Simulation summary

## Mo(110) (clean) vs. a-SiO2 (4.1 OH nm⁻²), initial uptake of bis(cyclopentadienyl)dihydridomolybdenum after the inhibitor acetylacetone (enol) (100 Pa; a layer with a one-molecule gap in each cell wherever it stays), precursor pressure of 10 Pa
transition-state theory on rev-vdW-DF2//r²SCAN+rVV10 (no better than guessing on published processes) results
remark: this method missed its lab check on sticking probabilities; first steps on ideal surfaces, not a film's selectivity; one patch of a glass that a learned potential made; the slab has a lower form; this approach missed its lab check on selectivity; uptake on Mo(110) may be too high; uptake on SiO2 may be too high
orders of magnitude by which uptake on Mo(110) is faster than on SiO2 at 350 °C: -8.2